First-principles data

MgCoIn2 in Imm2 by r2SCAN meta-GGA => states at the Fermi level per eV per atom of its element (Co 3d) 0.85, states at the Fermi level per eV per atom of its element (In 5s) 0.047, states at the Fermi level per eV per atom of its element (In 5p) 0.35
TiRhBi in No. 216 by r²SCAN + SOC => r2SCAN gap with the coupling 0.87 eV
SrCuTe2Se4 in No. 121 by r²SCAN+rVV10 => nearest neighbours (Cu–Se) 2.41 Å, nearest neighbours (Te–Se) 2.76 Å, nearest neighbours (Sr–Se) 3.29 Å
Ti2TaCu in No. 123 by r2SCAN meta-GGA => unscreened plasma energy of free electrons 3.77 eV, least unscreened plasma energy over polarisations 3.06 eV, lowest plasmon 17.78 eV, plasmonic quality −ε1/ε2 at 633 nm 0.45, sunlight absorbed by an opaque piece 38 %, daylight through a 10 nm film 26 %
NH4ReCl6 in C2/c by r²SCAN+rVV10 => magnetisation 0.12 T, spin polarisation at Fermi level 100 %
Rh2IrZn in No. 8 by r2SCAN meta-GGA => nearest neighbours (Rh–Zn) 2.62 Å, nearest neighbours (Rh–Ir) 2.63 Å
Mn2Pd8S in No. 123 by r2SCAN meta-GGA => site moments (Mn) 4.20 μB
Sr5Bi3F in No. 140 by r²SCAN+rVV10 => bulk modulus 34 GPa
K2ZnSi4O10 in No. 19 by r²SCAN shifted to the HSE06 gap => refractive index at long wavelengths 1.53, electronic permittivity 2.33, refractive index at 589 nm 1.54, birefringence at long wavelengths 0.001, birefringence at 589 nm 0.001, Abbe number 74
Ca2RhIr3P4 in No. 115, 193Ir Mössbauer spectroscopy by r2SCAN meta-GGA => mean isomer shift against Ir metal 0.30 mm/s
Sc4AsTeSe2 in P2/m by r2SCAN meta-GGA => mean Bader basin volume (Sc) 11.7 Å³, mean Bader basin volume (As) 30.8 Å³, mean Bader basin volume (Te) 35.5 Å³, mean Bader basin volume (Se) 30.3 Å³
RbZnO in Immm by r²SCAN+rVV10 => elastic constant (C11) 111 GPa, elastic constant (C12) 15.1 GPa, elastic constant (C13) 7.2 GPa, elastic constant (C22) 41.3 GPa, elastic constant (C23) 26.5 GPa, elastic constant (C33) 44.4 GPa